First-principles data

According to HSE06 on r²SCAN+rVV10 geometries, Mg-Si co-doped h-BN-like GaN (16.7% Mg, 16.7% Si of cation sites), constrained to be planar (Ga32Mg8Si8N48 SQS supercell, one configuration, coherent with wurtzite (0001) at +2% biaxial strain) (remark: not checked against measurements) has a highest filled level relative to the wurtzite film's (aligned at the anions) of 0.33 eV and a lowest empty level relative to the wurtzite film's (aligned at the anions) of 0.30 eV.